DFT results

crystal & symmetry & method & result \\
\hline
Co4MnTi5 & P4/mmm & r²SCAN & elastic constant C11 309 GPa; elastic constant C12 96.5 GPa; elastic constant C13 97.0 GPa; elastic constant C33 298 GPa; elastic constant C44 81.3 GPa; elastic constant C66 82.0 GPa \\
Mn2O11Si4 & P-1 & r2SCAN+U & energy above hull (E_hull) 80 meV per atom; D_calc 3.37 g/cm³ \\
Pd12PtCu6 & R-3 & r²SCAN & mean atomic volume 14.0 Å^3/atom \\
In8MgPd6 & R-3 & r²SCAN & average partial charge on magnesium by Bader partitioning 1.59 e; average partial charge on palladium by Bader partitioning -0.88 e; average partial charge on indium by Bader partitioning 0.46 e \\
Li2S3U & C2/m & r²SCAN & elastic constant C44 19.6 GPa; elastic constant C55 20.3 GPa; elastic constant C66 27.3 GPa; elastic constant C15 5.6 GPa; elastic constant C25 -4.5 GPa; elastic constant C35 0.6 GPa \\
Cs2Sc2UTe6 & C2/m & r2SCAN+rVV10 & me* 7.00 m₀ \\
ScCo5Zn7 & Imm2 & r²SCAN & enthalpy of formation -0.14 eV atom⁻¹ \\
Ba3BiIrO9Ru & Cc & r²SCAN & energy offset ΔE to the next same-spin valence band 0.00 eV \\
Ag2AlBSe4 & I-4 & GW (G0W0@r2SCAN) & theoretical VBM–CBM gap 2.55 eV \\
BFe4Sc & P6/mmm & r²SCAN & 3d-projected electron count per Sc site in the occupied bands 1.9; band center ε_3d − EF of occupied Sc states -2.11 eV; 3d-projected electron count per Fe site in the occupied bands 6.8; band center ε_3d − EF of occupied Fe states -2.59 eV; 2p-projected electron count per B site in the occupied bands 2.8; band center ε_2p − EF of occupied B states -4.08 eV \\
MnSiO3 & C2/c & r2SCAN+U & energy offset ΔE to the next same-spin valence band 0.18 eV \\
CrF6KMg & P-31c & HSE06 & theoretical VBM–CBM gap 6.01 eV \\